Calculated properties

GaAl$_5$N$_6$ (space group P3m1, No. 156), neutral Al$_{\mathrm{Ga}}$, relative to the pure elements, supercell of 48 atoms / PET-OMat-S+D3(BJ) (machine-learned potential) / formation energy: -1.92 eV